Calculated properties

We ran PBE0-D3(BJ)/SMD//B3LYP-D4 on the Si–N scission of a water-solvated silicon nitride cluster (Si(NHSiH3)(NH2)2-NH2) by HF in combination with the H3O⁺ cation (3 extra explicit H2O, [preassociated etchant] = 1 M, associative mechanism) (remark: this method missed its lab check; in ωB97M-V/SMD it lies below a neighboring minimum, so is no barrier from that side) and found that its ΔG‡ of TS2 (2 H transfers) measured from the separated reactants at 25 °C is -58.4 kJ/mol.